Calculated properties

When a SrSi/β-Ga2O3(010) Schottky junction is calculated with r2SCAN, the interfacial energy is -0.92 J m-2.
We ran r2SCAN on Ta3Sn on c-BN(001) and found that its interfacial energy is 3.54 J m-2.
When a ScRu/Si(111) Schottky junction is calculated with r2SCAN, the interfacial energy is -0.80 J m-2.
When a Ni3Si/Si(110) Schottky junction, with Sb segregation is calculated with r2SCAN, the interfacial energy is 0.75 J m-2.
We ran r2SCAN on ZrNi2Ga on CdS(0001) and found that its interfacial energy is -1.27 J m-2.
When Ir2P on 3C-SiC(110) is calculated with r2SCAN, the interfacial energy is 1.72 J m-2.
When a TaPd3/ZnO(10-10) Schottky junction is calculated with r2SCAN, the interfacial energy is 0.74 J m-2.
We ran r2SCAN on a Gd3Si5/Si(110) Schottky junction, with Ga segregation and found that its interfacial energy is 0.88 J m-2.
We ran r2SCAN on PtZn on 6H-SiC(0001) and found that its interfacial energy is 1.28 J m-2.
We ran r2SCAN on ErH2 on CdZnTe2(110) and found that its interfacial energy is 0.02 J m-2.
When Pt2Si on Ga2AsSb(110) is calculated with r2SCAN, the interfacial energy is 0.50 J m-2.
When a PtAl2/ZnTe(001) Schottky junction is calculated with r2SCAN, the interfacial energy is 0.92 J m-2.
When a Sc3CoC4/AlN(10-10) Schottky junction is calculated with r2SCAN, the interfacial energy is 1.72 J m-2.
We ran r2SCAN on a Mo3Ge/H-terminated diamond(111) Schottky junction and found that its interfacial energy is 1.31 J m-2.
When a ZrRu/6H-SiC(0001) Schottky junction is calculated with r2SCAN, the interfacial energy is 1.92 J m-2.
When an ErSi/Si(110) Schottky junction, with B segregation is calculated with r2SCAN, the interfacial energy is 1.02 J m-2.